Formula	System	Functional	Result
aqueous [As(C2H4NO2)(OH)5]⁻	octahedral, singlet, ligand bound by 1 amine N; ligand, in any protonation state: glycinate	ωB97M-V/SMD//B3LYP-D4 with no outer waters	IAO partial charge of As 2.06 e; intrinsic atomic orbital charge on the glycinate ligand -0.58 e; mean partial charge per coordinated hydroxide in the intrinsic atomic orbital basis -0.50 e; IAO partial charge of the most positively charged hydrogen atom 0.401 e
uncharged aqueous species [AsCl2(OH)]	trigonal pyramid, spin singlet	ωB97M-V/SMD//B3LYP-D4 with no outer waters	IAO partial charge of As 1.13 e; mean IAO partial charge on the Cl ligands -0.37 e; IAO partial charge of the OH ligand -0.39 e; IAO partial charge of the most positively charged hydrogen atom 0.424 e